Simulation summary

| Formula | Symmetry | System | Theory | QTAIM charge of the Zn atom with the defect in the 0 charge state [e] |
|---|---|---|---|---|
| zinc-blende CdTe | F-43m | Zn on Cd's site | r2SCAN+rVV10 | 0.63 |